crystal, space group, functional, ΔE_f [eV atom⁻¹]
hexagonal BaRh3Zn2, P6/mmm, r2SCAN, -0.3
WPt, Pmma, r2SCAN, -0.2